First-principles data

hydroxylated monoclinic ZrO2(-111) surface (4.5 bridging OH/nm²), surface Zr atom (bonded to 6 O, and to S of the adsorbate; 1.6 Å below the adsorbate-free surface's top heavy atom) beside intact adsorbed PhSH, coverage 0.75 × 10¹⁴ cm⁻² | r²SCAN on r²SCAN+rVV10 geometries (remark: at best metastable, as a reacted form is lower) | Bader charge of Zr (ground state) 2.61 e | Bader charge of Zr (with the core hole, counting its charge) 2.66 e